DFT results

1. AlMe2Cl adsorbed on α-cristobalite SiO2(101) with 4.9 F per nm², coverage 0.61 per nm², intact: r²SCAN+rVV10 shortest Al(adsorbate)-F(surface) bond length 2.12 Å, largest Δd(Al-Cl) on adsorption 0.042 Å
2. AlCl3 adsorbate on β-phase Si3N4(0001) with 6.0 F and 6.0 NH per nm², molecularly adsorbed at 0.67 per nm²: r²SCAN+rVV10 shortest Al(adsorbate)-F(surface) bond length 1.88 Å, largest Δd(Al-Cl) on adsorption 0.035 Å